Task: estimate the transition-state theory with Eckart tunneling on ωB97M-V//ωB97X-D3(BJ) result for the ligand-exchange pathway from ZrCl₄ + BBr₃ to ZrBrCl₃ + BBr₂Cl in the gas phase (remark: not checked against measurements).
Answer: log₁₀ reaction probability per collision (100 °C, high-pressure limit) -6.3, log₁₀ reaction probability per collision (200 °C, high-pressure limit) -6.1, log₁₀ reaction probability per collision (300 °C, high-pressure limit) -6.0 and log₁₀ reaction probability per collision (400 °C, high-pressure limit) -5.9